With optB88-vdW, we obtain for neutral interstitial Sc (Sc<sub>i</sub>) in ScIn<sub>2</sub>S<sub>4</sub> [Imma] (calculated in a cell of 28 atoms) a density of states within about 0.4 eV of the Fermi energy of 0.247 states/eV per atom.